First-principles data

Task: estimate the r2SCAN meta-GGA result for CaLa₃Al₆Th₄Si₆O₁₀ (space group R3m, No. 160).
Answer: ΔE_f -2.27 eV/atom